crystal  space group  case  method  remark  result
wurtzite GaN  P63mc  vacancy of Ga next to a vacancy of N, charge +3, spin 3/2, about Cs symmetry, nucleus: N with 4 Ga at 1.93 to 1.96 Å, 2.99 Å from the atom with the most spin, mean of 2 alike  PBEsol on HSE06 geometries  a state with opposed spins is lower; the ground state is unsure  a_iso(¹⁴N) 1.10 MHz; b(¹⁴N) in A∥ = a + 2b 0.86 MHz; ¹⁴N NQCC 0.26 MHz; site spin magnetisation (Voronoi-cell integration) 0.052 electrons
beta-trisilicon tetranitride  P6_3/m, no. 176  C-for-N substitution paired with a C-for-Si substitution (C_N–C_Si), charge 0, spin 1/2, on the N site with 3 Si at a mean 1.73 Å, about Cs symmetry, nucleus: N with 3 Si at 1.73 to 1.74 Å, 2.93 Å from the atom with the most spin, mean of 2 alike  PBEsol on HSE06 geometries  -  a_iso(¹⁴N) 1.47 MHz; b(¹⁴N) in A∥ = a + 2b 0.78 MHz; ¹⁴N NQCC -2.14 MHz; site spin magnetisation (Voronoi-cell integration) 0.012 electrons
sinoite (disilicon dinitride oxide)  -  F-for-O substitution paired with a missing Si atom (F_O–V_Si), charge -1, spin 1, about C1 symmetry, nucleus: N with 2 Si at 1.69 to 1.71 Å, 3.04 Å from the atom with the most spin  r²SCAN on HSE06 geometries  in a test radical the isotropic part was over 25% off the all-electron value  a_iso(¹⁴N) 31.5 MHz; b(¹⁴N) in A∥ = a + 2b 16.9 MHz
wurtzite aluminium nitride  -  Ge-for-N substitution (Ge_N), charge +2, spin 3/2, about C3v symmetry, nucleus: N with 4 Al at 1.84 to 1.90 Å, 3.37 Å from the atom with the most spin, mean of 3 alike  HSE06  -  a_iso(¹⁴N) 2.43 MHz; b(¹⁴N) in A∥ = a + 2b 0.91 MHz; ¹⁴N NQCC 0.21 MHz; EFG asymmetry parameter η 0.47; site spin magnetisation (Voronoi-cell integration) 0.048 electrons; PAW-sphere s spin population of the atom 0.003 electrons